formula & symmetry & case & functional & remark & lattice thermal conductivity at 300 K (free paths limited by boundaries to 20 nm) [W/(m K)] & lattice thermal conductivity at 300 K (free paths limited by boundaries to 100 nm) [W/(m K)] & lattice thermal conductivity at 300 K (free paths limited by boundaries to 1000 nm) [W/(m K)] \\
\hline
4H-SiC & P63mc & W on Si's site, 4H polytype, quasi-cubic (k) Si site, charge +2, no free-carrier scattering, 1e20 defects/cm³, averaged over directions & r²SCAN + T-matrix and Boltzmann transport & this method missed its lab check on dopants that give free carriers; the defect's scattering is probably a little low & 24.1 & 47.3 & 69.8 \\